RaThO₃ (space group No. 221) | r2SCAN+rVV10 | B_0: 122 GPa